First-principles data

A Zn atom (in C2H5Zn; bonded to C, and to 2 O of the surface) of reacted ZnEt2 (split into C2H6OZn (with OH from the slab, on O) and C2H5 (on Ge)) on Ge(100)-(2×1) with every dimer capped by one OH and one H, the OH groups aligned on one side of the row (coverage 0.78 per nm²) was studied in HSE06 ΔSCF on r²SCAN+rVV10 geometries (remark: its lab check passed, but had no case like this; its calibration, in a metal, may not carry over; other products may be lower), where its Zn 2p3/2 core-level binding energy (CLBE, from the surface's pre-adsorption vacuum level, aligned to one measured peak) equals 1026.52 eV.

Within PBEsol ΔSCF on r²SCAN+rVV10 geometries, a Zn atom (bonded to 2 C, and to N and 2 Ta of the surface) of intact adsorbed ZnEt2 on distorted cubic TaN(100) without adsorbates (coverage 0.65 per nm²) (remark: its lab check passed, but had no case like this; the thin slab distorts; the surface is metastable, as it has a lower form; the slab is probably too thin, so it may be 0.4 eV off; its calibration, in a metal, may not carry over) is found to have a Zn 2p3/2 binding energy (referenced to the Fermi level, calibrated to one measured line) of 1022.33 eV.

Within PBEsol ΔSCF on r²SCAN+rVV10 geometries, a surface Zn atom (bonded to 3 O, and to N of the adsorbate; 1.2 Å below the adsorbate-free surface's top heavy atom) beside intact adsorbed NH3 on hydroxylated (0001) slab of wurtzite ZnO (bridging OH: 5.6 nm⁻²) (coverage 0.92 per nm²) (remark: the slab has an unscreened polarization field; the slab's own field lowers the top's lines by roughly 0.2 eV against the substrate's; its calibration, in a metal, may not carry over; a bond of the surface opens) is found to have a Zn 2p3/2 core-level binding energy (CLBE, from the surface's pre-adsorption vacuum level, aligned to one measured peak) of 1024.48 eV.

A surface Zn atom (bonded to 2 S, and to O of the adsorbate; 0.4 Å below the adsorbate-free surface's top heavy atom; one of 2 alike) beside reacted O3 (split into 3 × O (on S and Zn)) on bare zinc-blende ZnS(110) (coverage 0.82 per nm²) was studied in r²SCAN ΔSCF on r²SCAN+rVV10 geometries (remark: its lab check passed, but had no case like this; its calibration, in a metal, may not carry over; other products may be lower), where its Zn 2p3/2 core-level binding energy (CLBE, from the surface's pre-adsorption vacuum level, aligned to one measured peak) equals 1027.39 eV.

Within r²SCAN ΔSCF on r²SCAN+rVV10 geometries, a surface Zn atom (bonded to 4 O; 2.6 Å below the adsorbate-free surface's top heavy atom) beside reacted Zr(NEtMe)4 (turned into C12H33N4Zr (with H from the slab, on Ga and O)) on amorphous InGaZnO4 with 6.9 OH per nm² (coverage 0.43 per nm²) (remark: its lab check passed, but had no case like this; one small patch, and a learned potential made the glass; the surface is metastable, as it has a lower form; its calibration, in a metal, may not carry over; other products may be lower) is found to have a Zn 2p3/2 core-level binding energy (CLBE, from the surface's pre-adsorption vacuum level, aligned to one measured peak) of 1026.10 eV.

Within PBEsol ΔSCF on r²SCAN+rVV10 geometries, a Zn atom (in C2H5Zn; bonded to C, and to O of the surface) of the adsorbed product of the step O-H* + ZnEt2 → O-ZnEt* + C2H6 on Si0.5Ge0.5(100), with OH on each dimer's Si and H on its Ge, on alternate sides of the row (coverage 0.82 per nm²) (remark: its lab check passed, but had no case like this; one random arrangement of the alloy; its calibration, in a metal, may not carry over; the product may have lower forms) is found to have a Zn 2p3/2 core-level binding energy (CLBE, from the surface's pre-adsorption vacuum level, aligned to one measured peak) of 1027.42 eV.